Computed values

Task: estimate the HSE12 result for ScSi (scandium monosilicide) [Pnma].
Answer: electronic DOS in a window of about ±0.4 eV centered on the Fermi energy 0.312 states/eV per atom

Task: estimate the GGA-PBEsol result for Fe$_2$Pt$_3$Ni [P4/mmm].
Answer: magnetization M 1.19 μ_B/atom

Q: What does GGA-PBEsol give for the (100) SrCa$_2$Zn$_2$ surface [Cmmm] (t$_{film}$ = 8.8 Å)?
A: The specific surface energy is 0.68 J/m².

Q: What does r2SCAN meta-GGA give for Ni substituting for Pd (site 1 of 7) in Mo3Pd13 [Amm2] (1 in 26)?
A: The substitution energy E$_{sub}$ is 0.38 eV.

Q: What does GGA-PBEsol give for Sr$_3$Co$_2$O$_4$Cl$_2$ [I4/mmm]?
A: The bulk elastic modulus is 70 GPa.

Q: What does SevenNet-l3i5 (machine-learned potential) give for Hg substituting for In in AuIn [P63/mmc] (1 in 16)?
A: The substitution energy E$_{sub}$ is 0.50 eV.

Q: What does GGA-PBEsol give for the (010) surface of Zr5CN4 [Immm] (4.6 Å film)?
A: The specific surface energy is 1.73 J/m².

Task: estimate the HSE06 hybrid DFT result for a neutral niobium monovacancy (site 1 of 4) in TaNb$_4$CN$_4$ [I4mm] (50-atom host supercell) (remark: doubtful: the average over energy may be far from the value at the Fermi level itself, and can even change the other way).
Answer: electronic DOS in a window of about ±0.4 eV centered on the Fermi energy 0.288 states/eV per atom

Task: estimate the PET-OMat-S (machine-learned potential) result for Mg$_3$LaAl$_8$ [P3m1].
Answer: polycrystalline shear modulus in the Voigt-Reuss-Hill approximation 22.44 GPa, Young's modulus E in the Hill approximation 60.35 GPa, C$_{11}$ 89.82 GPa, C$_{12}$ 53.12 GPa, C$_{13}$ 47.99 GPa and C$_{33}$ 105.5 GPa

Task: estimate the vdW-DF-C09 result for ordered Hf$_{0.25}$Zr$_{0.5}$Ti$_{0.25}$Te$_2$ [P2/m] (remark: doubtful: it includes the strain energy of another functional's geometry).
Answer: formation energy -0.84 eV atom⁻¹

Q: What does PBEsol+SOC give for KNdS$_2$ [R$\bar{3}$m]?
A: The magnetization M is 0.74 μ_B/atom.

Q: What does r2SCAN meta-GGA give for the (10$\bar{1}$0) Ta$_2$Ni$_3$Al surface [P6$_3$/mmc] (t$_{film}$ = 8.4 Å)?
A: The mean nearest-neighbour (NN) spacing is 2.482 angstrom, the slab thickness between the outermost nuclei is 7.059 angstrom and the minimum nearest-neighbour distance is 2.315 angstrom.